1. MgZnO2 in Pmc21, C on Zn's site, an ordered alloy, with the pure elements as reservoirs: rev-vdW-DF2 with HSE06 band edges (remark: not checked against measurements) formation energy for EF in the middle of the band gap 2.49 eV, ground-state defect charge for EF − EV = Eg/2 2 e
2. macedonite (lead titanate), K_i, with the pure elements as reservoirs: HSE06 (remark: a lower state may be missing; not checked against measurements) formation energy for EF in the middle of the band gap 2.71 eV, ground-state defect charge for EF − EV = Eg/2 1 e, formation energy at the VBM for charge state +1 1.15 eV, formation energy at the VBM for charge state 0 3.90 eV